Formula & Space group & Case & Method & Theoretical band gap [eV] & observed \\
\hline
Au₇Pt & Fm-3m & - & HSEsol & 0.00 & - \\
AlC₂Nb₂Zr & P6₃/mmc & - & PBEsol & 0.00 & - \\
BSe (boron monoselenide) & Fmm2 & - & GLLB-SC & 3.11 & - \\
BInPSb & R3m & - & HSE06 & 1.07 & - \\
Cd₅S₅SnTe & P3m1 & on the lattice of Pb5SnS5Te & HSE06 & 1.39 & - \\
β-silicon nitride & P6₃/m & - & N12-SX & 6.08 & Si3N4 (amorphous): band gap 5.0 eV (stoichiometric) \\
VZn3Ga3 & R-3m & - & WC & 0.00 & - \\
Ba5P4 & Cmce & - & DD-r2SCANH & 1.77 & - \\
HfMgN₂ & R-3m & - & WC & 1.10 & - \\
AsSeCl & P3m1 & at 2 GPa & HSE06+D3 & 1.63 & - \\
Bi2Si2O7 & C2/m & at 12 GPa & GW (G₀W₀@r2SCAN) & 4.44 & - \\
Ag₂GeMgSe₄ & I-42m & - & r2SCAN & 0.60 & - \\